Simulation summary

Within HSE06, neutral Ag on the Pt site in AgAu4Pt (Cmc21) (36 atoms per supercell, pure elements as reference) (remark: doubtful: it includes the strain energy of another functional's geometry) is found to have a formation energy of -0.21 eV.
A neutral Mn vacancy in FeMn2C6N6 (P-31m) (30 atoms per supercell, pure elements as reference) was studied in PET-OMat-S (machine-learned potential), where its formation energy equals 1.63 eV.